optB86b-vdW on r²SCAN geometries gives Cr migration by the vacancy mechanism in Ta2C (P-3m1) (on Ta's site, paired with a vacancy of Ta) (remark: not checked against measurements; activation energies built on it missed their lab check) an activation energy for migration within the (001) plane of 2.93 eV, an upper limit on the migration energy for diffusion in all three dimensions of 4.58 eV and a highest saddle-point energy for solute jumps, relative to the most stable solute–vacancy pair of 2.89 eV. r²SCAN on HSE06 geometries predicts that a N substitutional on O adjacent to a Zn substitutional on Ga in β-gallium oxide (charge +2, spin 1, on the Ga site with 4 O at a mean 1.84 Å and the O site with 3 Ga at a mean 1.91 Å, about C1 symmetry, nucleus: O with 3 Ga at 1.85 to 1.94 Å, 2.68 Å from the atom with the most spin) (remark: the ground state is unsure) has a nuclear quadrupole coupling constant of ¹⁷O of 5.40 MHz and a site spin magnetisation (Voronoi-cell integration) of 0.032 electrons. optB88-vdW//rev-vdW-DF2 predicts that the loss of one H atom from adsorbed HCOOH to the Mo(110) surface, leaving COOH* and H*, at a CO precoverage of 10.7 per nm² (1.12 nm² cell) (remark: the same calculation in rev-vdW-DF2 missed its lab check on clean surfaces' barriers; the barrier may be too high, as the path starts above the reactants' lowest state; any barrier to entering the layer is left out) has an E_a,app (from the gas-phase reactant) of 0.34 eV. HSE06-D3(BJ)//r²SCAN+rVV10 with a ωB97M-V cluster correction predicts that the etch step (*Ge)(*Si)Si(OH)2 + H2O(g) + H2O(g) → (*Si)Si(OH)3 + *GeH + H2O(g) (H2O breaking the Si-Ge back bond, with a second H2O as the proton's relay; once the site has reacted with 1 H2O) on Si0.5Ge0.5(100)-2×1 with one H saturating the dangling bond of each dimer atom (at the Si that starts bonded to O at 1.64, O at 1.65, Si at 2.36 and Ge at 2.40 Å, whose 2.40 Å bond breaks, 1.22 nm² cell) (remark: not checked against measurements; one random arrangement of the alloy) has an energy change on co-adsorbing the two unreacted molecules (negative means bound) of -0.98 eV, a reaction energy from separated reactants to separated products of -0.72 eV, a reaction energy from separated reactants to adsorbed products of -1.02 eV and a desorption energy E_des of the volatile product of 0.30 eV. optB88-vdW on rev-vdW-DF2 geometries predicts that an ordered monolayer of the silanetriol C12H12O3Si (O-H* + R-Si(OH)3 → O-Si(OH)2R* + H2O, R = biphenyl-4-yl) on hexagonal 4H-SiC(0001) with one OH per top-layer Si (4.07 molecules per nm², 2 per cell) (remark: not checked against measurements; on the hexagonally stacked one of this polytype's two terraces; the silanes aren't cross-linked) has a SAM formation energy per molecule vs the unfunctionalized surface and gas-phase precursor (negative if exothermic) of -1.11 eV. r²SCAN+rVV10//rev-vdW-DF2 gives H2O2(ads) on Ir(111) (1.9 CH3C5H4/nm² preadsorbed) (1.61 nm² cell) (remark: the same calculation in rev-vdW-DF2 missed its lab check on clean surfaces; the clean surface's cell may differ in width) a change in adsorption energy relative to the clean surface (positive = weaker binding) of 0.00 eV. ωB97M-V//ωB97X-D3(BJ) gives the gas-phase dissociation V(NMe2)⁺ → V + NMe2⁺ (rearranged) (remark: not checked against measurements; a ground state's spin is unsure) a reaction energy for dissociation at 0 K of 2.46 eV. ωB97M-V/C-PCM//B3LYP-D4 gives aqueous cleavage of the Si-P bond in SiF3-PH2 (cluster model of phosphorus-doped silicon) by HF2⁻ (3 further explicit waters, etchant at 1 mol/L, associative path) (remark: this method missed its lab check) a relative Gibbs energy of the post-reaction complex (25 °C, separated reactants as zero) of -126.8 kJ/mol.